[r2SCAN+rVV10] single Cu adatom on Ru(0001) with Mn in a quarter of its top layer (remark: not checked against measurements; the added element's arrangement is assumed): activation energy for adatom hopping along the easiest direction = 0.354 eV
[r2SCAN+rVV10] single Cu adatom on one pseudomorphic layer of Nb grown on Ta(110) (remark: not checked against measurements; the added element's arrangement is assumed): activation energy for adatom hopping along the easiest direction = 0.269 eV